First-principles data

According to transition-state theory on HSE06-D3(BJ)//r²SCAN+rVV10, C6H6 adsorbed on amorphous Al2O3 with 7.2 OH per nm² (1.11 nm² cell, gas at 10 Pa) (remark: not checked against measurements; includes a surface proton's move; one patch of a glass that a learned potential made; the slab has a lower form) has a log10 of the equilibrium fractional coverage by the intact molecule, ignoring reactions (250 °C) of -4.1. According to transition-state theory on r²SCAN+rVV10, tricarbonyl(trimethylenemethane)ruthenium adsorbed on a full inhibitor layer of acetic acid (bound by AcOH → C2H3O* + O* + ½ H2; 3.9 per nm²), less one molecule per cell, on Mo (110), bare (1.54 nm² cell, gas at 10 Pa) (remark: not checked against measurements; it binds more strongly between the inhibitors; rates may be too high at low temperature; with estimated vibrations) has a log10 of the equilibrium fractional coverage by the intact molecule, ignoring reactions (250 °C) of -7.4. At the transition-state theory on ωB97M-V//r²SCAN+rVV10 level, tricarbonyl(trimethylenemethane)ruthenium adsorbed on a full inhibitor layer of butyltrihydroxysilane (bound by Si(nBu)(OH)3 + NH2* → SiC4H11O3* + NH3; 3.4 per nm²) on amorphous Si3N4, surface groups: 4.3 NH2/nm² + 4.3 NH/nm² (1.16 nm² cell, gas at 10 Pa) (remark: not checked against measurements; one patch of a glass that a learned potential made; the slab has a lower form; with estimated vibrations) shows a log10 of the equilibrium fractional coverage by the intact molecule, ignoring reactions (250 °C) of -8.5. According to transition-state theory on r²SCAN+rVV10, tricarbonyl(trimethylenemethane)ruthenium adsorbed on a full inhibitor layer of isopropanol (bound by iPrOH → C3H7O* + ½ H2; 3.8 per nm²) on bare Ru(0001) (1.57 nm² cell, gas at 10 Pa) (remark: not checked against measurements; it binds more strongly between the inhibitors; with estimated vibrations) has a log10 of the equilibrium fractional coverage by the intact molecule, ignoring reactions (250 °C) of -9.7. According to transition-state theory on HSE06-D3(BJ)//r²SCAN+rVV10, pyrrole adsorbed on methylated a-SiO2 (SiOCH model) with 2.8 Si-CH3 and 1.4 OH per nm² (1.45 nm² cell, gas at 10 Pa) (remark: not checked against measurements; one patch of a glass that a learned potential made; the slab may have a lower form) has a log10 of the equilibrium fractional coverage by the intact molecule, ignoring reactions (250 °C) of -5.6. According to transition-state theory on rev-vdW-DF2//r²SCAN+rVV10, Mo(CO)6 adsorbed on a full inhibitor layer of 3-hexyne (bound by hexyne → C6H9* + ½ H2; 3.4 per nm²), less one molecule per cell, on W (110), bare (1.48 nm² cell, gas at 10 Pa) (remark: not checked against measurements; the adsorbed molecule has taken so much charge that it has all but reacted; with estimated vibrations) has a log10 of the equilibrium fractional coverage by the intact molecule, ignoring reactions (250 °C) of 0.0. At the transition-state theory on r²SCAN+rVV10 level, MoCl5 adsorbed on a full inhibitor layer of hexanethiol (bound by HexSH → C6H13S* + ½ H2; 5.6 per nm²), less one molecule per cell, on bare TiN(100) surface (1.78 nm² cell, gas at 10 Pa) (remark: not checked against measurements; the adsorbed precursor is ionized, so this holds only at about one per cell; with estimated vibrations) shows a log10 of the equilibrium fractional coverage by the intact molecule, ignoring reactions (400 °C) of -4.7. At the transition-state theory on ωB97M-V//r²SCAN+rVV10 level, bis(ethylcyclopentadienyl)ruthenium adsorbed on a full inhibitor layer of aniline (bound by aniline + OH* → C6H6N* + H2O; 4.2 per nm²), less one molecule per cell, on amorphous HfO2 with 6.7 OH per nm² (1.19 nm² cell, gas at 10 Pa) (remark: not checked against measurements; one patch of a glass that a learned potential made; with estimated vibrations) shows a log10 of the equilibrium fractional coverage by the intact molecule, ignoring reactions (250 °C) of -6.2.